First-principles data

Calculations on Nb₂ZrTiO₈ (I4/mmm) with MACE-MPA-0 (machine-learned potential) (remark: doubtful: the cell and its end members may not have kept one structure) yield a mixing enthalpy with respect to P4/mmm NbZrO₄ and P4/mmm NbTiO₄ of 1.644 meV atom⁻¹.